{"compound": "am-Al₂O₃ with a surface OH concentration of 7.2 per nm²", "system": "surface Al atom (bonded to 5 O, and to N of the adsorbate; 1.9 Å below the adsorbate-free surface's top heavy atom) beside intact adsorbed EtNH2, coverage 0.90 per nm²", "method": "HSE06 ΔSCF on r2SCAN+rVV10 geometries", "remark": "one small patch, and a learned potential made the glass; the surface is metastable, as it has a lower form", "Al 2p3/2 BE shift from the substrate signal [eV]": 0.52}